First-principles data

Sr$_{2}$CuO$_{2}$F (R$\bar{3}$m, No. 166) | r²SCAN | average QTAIM atomic volume of Sr 18.2 Å^3 | average QTAIM atomic volume of Cu 23.1 Å^3 | average QTAIM atomic volume of O 16.8 Å^3 | average QTAIM atomic volume of F 16.6 Å^3
LiNp2F8 (C2/m) | r²SCAN+U | computed direct gap E$_{g}$^dir 0.06 eV | computed electronic band gap E$_{g}$ with SOC included 0.07 eV